## PbSi3C2Ge2 (Cmm2), at 5 GPa
DFT (r2SCAN) results
volume per atom: 16 Å3/atom